Computed values

At the DFT-r2SCAN level, In2Al3P5 [I-4m2, tetragonal] shows a volume of 22.5 Å³ per atom.

At the DFT-PBEsol level, Sc2AuIn [P4/mmm, tetragonal] shows an elastic constant C33 of 106.1 GPa, an elastic constant C44 of 56.75 GPa, a Poisson's ratio (Hill average) of 0.316, a longitudinal speed of sound in a polycrystal of 4.176 km/s, a transverse speed of sound in a polycrystal of 2.166 km/s and an elastic Debye temperature of 264.6 K.

At the DFT-HSE06 level, Sc2InAlN4 [Cmmm, orthorhombic] (-1% biaxial strain in the (100) plane) shows a calculated band gap of 2.00 eV.

At the EAM (force field) level, Pt4AgTiCu4 [Pmmm] (-4.5% biaxial strain in the (100) plane, other dimensions held) (remark: doubtful: it relaxed to a cell whose proportions differ from the given one's by over 8%; without LO-TO splitting) shows a top optical phonon of 301 cm⁻¹.